Computed values

Formula & Space group & System & Functional & Result \\
\hline
NaZn₂InTe₄ & I4̄ & - & HSE06 & theoretical band gap 1.50 eV \\
Pt2Te3 & R-3m & (0001) surface & r2SCAN+rVV10 & surface energy 0.25 J/m² \\